DFT results

Bi<sub>2</sub>Sn<sub>3</sub>Te<sub>6</sub> in #160
functional: r2SCAN+rVV10
interband part of Im ε(ω) at a photon energy of 0.5 eV: 33
interband part of Im ε(ω) at a photon energy of 0.75 eV: 29
interband part of Im ε(ω) at a photon energy of 1 eV: 40
interband part of Im ε(ω) at a photon energy of 1.25 eV: 31
interband part of Im ε(ω) at a photon energy of 1.5 eV: 34
interband part of Im ε(ω) at a photon energy of 2 eV: 33

La<sub>4</sub>CoPt in #15
functional: r2SCAN meta-GGA
interband part of Im ε(ω) at a photon energy of 3 eV: 12
interband part of Im ε(ω) at a photon energy of 5 eV: 8.0

EuIr<sub>2</sub>B<sub>2</sub> in #70
functional: r2SCAN meta-GGA
interband part of Im ε(ω) at a photon energy of 3 eV: 15
interband part of Im ε(ω) at a photon energy of 5 eV: 6.6

Mg<sub>3</sub>PdAu<sub>2</sub>Ga<sub>3</sub> in #189
functional: r2SCAN meta-GGA
interband part of Im ε(ω) at a photon energy of 3 eV: 14
interband part of Im ε(ω) at a photon energy of 5 eV: 4.4

Mo<sub>5</sub>C<sub>2</sub> in #15
functional: r2SCAN meta-GGA
interband part of Im ε(ω) at a photon energy of 0.5 eV: 107
interband part of Im ε(ω) at a photon energy of 0.75 eV: 72
interband part of Im ε(ω) at a photon energy of 1 eV: 51
interband part of Im ε(ω) at a photon energy of 1.25 eV: 37
interband part of Im ε(ω) at a photon energy of 1.5 eV: 31
interband part of Im ε(ω) at a photon energy of 2 eV: 29

ordered Hf<sub>0.25</sub>Ti<sub>0.75</sub>Si in #6
functional: r2SCAN meta-GGA
interband part of Im ε(ω) at a photon energy of 3 eV: 13
interband part of Im ε(ω) at a photon energy of 5 eV: 12

Y2PdIn in P4/mmm
functional: r2SCAN meta-GGA
interband part of Im ε(ω) at a photon energy of 0.5 eV: 47
interband part of Im ε(ω) at a photon energy of 0.75 eV: 24
interband part of Im ε(ω) at a photon energy of 1 eV: 14
interband part of Im ε(ω) at a photon energy of 1.25 eV: 12
interband part of Im ε(ω) at a photon energy of 1.5 eV: 13
interband part of Im ε(ω) at a photon energy of 2 eV: 11

Ca<sub>2</sub>GaSi in #38
functional: r2SCAN meta-GGA
interband part of Im ε(ω) at a photon energy of 0.5 eV: 2.1
interband part of Im ε(ω) at a photon energy of 0.75 eV: 4.4
interband part of Im ε(ω) at a photon energy of 1 eV: 8.6
interband part of Im ε(ω) at a photon energy of 1.25 eV: 7.7
interband part of Im ε(ω) at a photon energy of 1.5 eV: 11
interband part of Im ε(ω) at a photon energy of 2 eV: 20